We ran r²SCAN+rVV10 on hexafluoroacetylacetone (enol) adsorbed on α-cristobalite SiO2(101) with 4.9 Si-CH3 per nm² (coverage 0.61 per nm², intact) and found that its E_def,surf is 0.04 eV, its E(adsorbate in adsorbed geometry) − E(relaxed free adsorbate) is 0.03 eV, its adsorbate-slab interaction energy, excluding deformation energies is -0.54 eV and its nonlocal correlation contribution to the adsorption energy (dispersion) is -0.37 eV. We ran r²SCAN+rVV10 on adsorbed CH₂ on bare Ru(0001) (adsorbed as the whole molecule, 0.99 per square nanometre) and found that its E_def,surf is 0.19 eV, its E(adsorbate in adsorbed geometry) − E(relaxed free adsorbate) is 0.69 eV, its adsorbate-slab interaction energy, excluding deformation energies is -5.48 eV, its nonlocal correlation contribution to the adsorption energy (dispersion) is -0.19 eV, its change in zero-point vibrational energy on adsorption is 0.12 eV and its highest harmonic ν̃ of the adsorbate is 3027 cm^-1. When bis(1-dimethylamino-2-propoxo)nickel adsorbed on hydroxylated α-Al2O3(0001), with 15.3 bridging OH per nm² (adsorbed as the whole molecule, 0.73 per square nanometre) is calculated with r²SCAN+rVV10, the E_def,surf is 0.12 eV, the E(adsorbate in adsorbed geometry) − E(relaxed free adsorbate) is 0.16 eV, the adsorbate-slab interaction energy, excluding deformation energies is -1.62 eV and the nonlocal correlation contribution to the adsorption energy (dispersion) is -0.80 eV. When Ru(EtCp)2 adsorbed on Si0.5Ge0.5(100), with OH on each dimer's Si and H on its Ge, on alternate sides of the row (adsorbed as the whole molecule, 0.82 per square nanometre) is calculated with r²SCAN+rVV10 (remark: one random arrangement of the alloy), the E_def,surf is 0.09 eV, the E(adsorbate in adsorbed geometry) − E(relaxed free adsorbate) is 0.03 eV, the adsorbate-slab interaction energy, excluding deformation energies is -1.06 eV and the nonlocal correlation contribution to the adsorption energy (dispersion) is -0.56 eV. We ran r²SCAN+rVV10 on SiMe3F adsorbed on bare Mo(110) (coverage 0.89 per nm², intact) (remark: at best metastable, as a reacted form is lower in r2SCAN+rVV10) and found that its E_def,surf is 0.04 eV, its E(adsorbate in adsorbed geometry) − E(relaxed free adsorbate) is 0.05 eV, its adsorbate-slab interaction energy, excluding deformation energies is -0.78 eV and its nonlocal correlation contribution to the adsorption energy (dispersion) is -0.38 eV. We ran r²SCAN+rVV10 on GeH₄ on the Si(100)-(2×1):H surface, one H on every dimer atom (adsorbed as the whole molecule, 0.85 per square nanometre) and found that its E_def,surf is 0.00 eV, its E(adsorbate in adsorbed geometry) − E(relaxed free adsorbate) is 0.00 eV, its adsorbate-slab interaction energy, excluding deformation energies is -0.19 eV, its nonlocal correlation contribution to the adsorption energy (dispersion) is -0.15 eV, its change in zero-point vibrational energy on adsorption is 0.03 eV and its highest harmonic ν̃ of the adsorbate is 2169 cm^-1. When H adatom on clean amorphous HfO₂ (surface coverage 0.84 /nm²) is calculated with r²SCAN+rVV10 (remark: one small patch, and a learned potential made the glass), the E_def,surf is 1.72 eV, the adsorbate-slab interaction energy, excluding deformation energies is -3.61 eV, the nonlocal correlation contribution to the adsorption energy (dispersion) is -0.08 eV, the change in zero-point vibrational energy on adsorption is 0.30 eV and the highest harmonic ν̃ of the adsorbate is 3739 cm^-1. When adsorbed O₃ on clean NiAl(110) (adsorbed as the whole molecule, 1.08 per square nanometre) is calculated with r²SCAN+rVV10 (remark: a lower site may have been missed; at best metastable, as a reacted form is lower in r2SCAN+rVV10), the E_def,surf is 0.32 eV, the E(adsorbate in adsorbed geometry) − E(relaxed free adsorbate) is 1.67 eV, the adsorbate-slab interaction energy, excluding deformation energies is -6.23 eV, the nonlocal correlation contribution to the adsorption energy (dispersion) is -0.22 eV, the change in zero-point vibrational energy on adsorption is 0.02 eV and the highest harmonic ν̃ of the adsorbate is 758 cm^-1. We ran r²SCAN+rVV10 on XeF2 adsorbed on chlorinated rutile TiO2(110), with 2.6 terminal Cl and 2.6 bridging Cl per nm² (coverage 0.87 per nm², intact) (remark: at best metastable, as a reacted form is lower in r2SCAN+rVV10) and found that its E_def,surf is 0.21 eV, its E(adsorbate in adsorbed geometry) − E(relaxed free adsorbate) is 0.12 eV, its adsorbate-slab interaction energy, excluding deformation energies is -1.42 eV, its nonlocal correlation contribution to the adsorption energy (dispersion) is -0.30 eV, its change in zero-point vibrational energy on adsorption is 0.02 eV and its highest harmonic ν̃ of the adsorbate is 572 cm^-1. When OH on a free-standing MoS₂ monolayer (adsorbed as the whole molecule, 0.72 per square nanometre) is calculated with r²SCAN+rVV10, the E_def,surf is 0.02 eV, the E(adsorbate in adsorbed geometry) − E(relaxed free adsorbate) is 0.00 eV, the adsorbate-slab interaction energy, excluding deformation energies is -0.53 eV, the nonlocal correlation contribution to the adsorption energy (dispersion) is -0.10 eV, the change in zero-point vibrational energy on adsorption is 0.10 eV and the highest harmonic ν̃ of the adsorbate is 3717 cm^-1. When BH₃ on β-Si₃N₄(0001) with surface coverages of 6.0 NH₂/nm² and 6.0 NH/nm² (adsorbed as the whole molecule, 0.67 per square nanometre) is calculated with r²SCAN+rVV10, the E_def,surf is 0.33 eV, the E(adsorbate in adsorbed geometry) − E(relaxed free adsorbate) is 0.77 eV, the adsorbate-slab interaction energy, excluding deformation energies is -2.86 eV, the nonlocal correlation contribution to the adsorption energy (dispersion) is -0.12 eV, the change in zero-point vibrational energy on adsorption is 0.14 eV and the highest harmonic ν̃ of the adsorbate is 2451 cm^-1. We ran r²SCAN+rVV10 on GaEt3 adsorbed on bare NiSi(010), in the setting Pnma, whose b is the shortest axis (adsorbed as the whole molecule, 0.89 per square nanometre) (remark: partly dissociated, with a bond stretched by over 18%; the thin slab distorts; the surface is metastable, as it has a lower form; at best metastable, as a reacted form is lower in r2SCAN+rVV10) and found that its E_def,surf is 0.30 eV, its E(adsorbate in adsorbed geometry) − E(relaxed free adsorbate) is 1.78 eV, its adsorbate-slab interaction energy, excluding deformation energies is -3.65 eV and its nonlocal correlation contribution to the adsorption energy (dispersion) is -0.70 eV. We ran r²SCAN+rVV10 on NH₃ adsorbate on a bare β-Mo₂N(001) slab (adsorbed as the whole molecule, 0.69 per square nanometre) (remark: the surface is metastable, as it has a lower form) and found that its E_def,surf is 0.10 eV, its E(adsorbate in adsorbed geometry) − E(relaxed free adsorbate) is 0.00 eV, its adsorbate-slab interaction energy, excluding deformation energies is -1.40 eV, its nonlocal correlation contribution to the adsorption energy (dispersion) is -0.18 eV, its change in zero-point vibrational energy on adsorption is 0.11 eV and its highest harmonic ν̃ of the adsorbate is 3555 cm^-1. We ran r²SCAN+rVV10 on atomic fluorine adsorbed on the clean (111) facet of Pt (surface coverage 0.94 /nm²) (remark: the program warned about an electronic state) and found that its E_def,surf is 0.04 eV, its adsorbate-slab interaction energy, excluding deformation energies is -3.00 eV, its nonlocal correlation contribution to the adsorption energy (dispersion) is -0.08 eV, its change in zero-point vibrational energy on adsorption is 0.04 eV and its highest harmonic ν̃ of the adsorbate is 514 cm^-1. When Zr(NEtMe)4 adsorbed on a free sheet of graphene (adsorbed as the whole molecule, 0.77 per square nanometre) is calculated with r²SCAN+rVV10, the E_def,surf is 0.00 eV, the E(adsorbate in adsorbed geometry) − E(relaxed free adsorbate) is 0.07 eV, the adsorbate-slab interaction energy, excluding deformation energies is -0.82 eV and the nonlocal correlation contribution to the adsorption energy (dispersion) is -0.63 eV. When BH3 adsorbed on bare Ge(100), with buckled dimers (p(2×2)) (coverage 0.78 per nm², intact) is calculated with r²SCAN+rVV10, the E_def,surf is 0.27 eV, the E(adsorbate in adsorbed geometry) − E(relaxed free adsorbate) is 1.51 eV, the adsorbate-slab interaction energy, excluding deformation energies is -3.27 eV, the nonlocal correlation contribution to the adsorption energy (dispersion) is -0.12 eV, the change in zero-point vibrational energy on adsorption is 0.07 eV and the highest harmonic ν̃ of the adsorbate is 2634 cm^-1.